Computed values

isolated Ta adatom on Pt(100); transition-state theory on RPBE with r2SCAN+rVV10's prefactor (remark: the same calculation in r2SCAN+rVV10 missed its lab check on barriers; the adatom is metastable, as it's lower once it enters or rearranges the surface); adatom hop rate per path along the easy diffusion direction at 25 °C 2.2e-22 s⁻¹; adatom hop rate per path along the easy diffusion direction at 100 °C 1.5e-15 s⁻¹; adatom hop rate per path along the easy diffusion direction at 250 °C 1e-07 s⁻¹; adatom hop rate per path along the easy diffusion direction at 400 °C 0.0021 s⁻¹
diamond cubic Si (Fd-3m), C on Si's site next to interstitial N, net spin 0 μB at charge +1 and 1 μB at charge 0; r2SCAN; mass-weighted structural difference ΔQ = (Σ mi ΔR_i²)^½ between charge states +1 and 0 1.74 amu^½ Å; maximum atomic displacement between charge states +1 and 0 0.30 Å
interfacial diffusion of N at the Mo(110)/Ru(0001) coincidence interface, domain matching at 15:16 surface unit cells, 24.7° twist, Ru carrying strains of 3% and 0.9%; r2SCAN (remark: this method missed its lab check; an idealized interface); activation enthalpy of diffusion in the [-111] direction, including any defect formation enthalpy 1.32 eV; activation enthalpy of diffusion in the [1-12] direction, including any defect formation enthalpy 1.32 eV; activation energy in the easiest direction minus the bulk value 0.52 eV; lowest grain-boundary diffusion activation energy relative to bulk, including the segregation energy -0.36 eV
rutile SnO2 (P42/mnm), Al on Sn's site next to Al on Sn's site, charge 0, spin 1, about C1 symmetry, nucleus: O with 2 Al at 2.12 to 2.17 Å and 1 Sn at 2.21 Å, with the most spin; HSE06; isotropic hyperfine interaction with the oxygen-17 nucleus -26.2 MHz; ¹⁷O dipolar hyperfine coupling T (A∥ = a_iso + 2T) -66.6 MHz; nuclear quadrupole coupling constant of ¹⁷O -13.9 MHz; η 0.10; spin-up minus spin-down electron count in the atom's Voronoi cell 0.920 electrons; s-orbital spin population in the atom's PAW sphere 0.013 electrons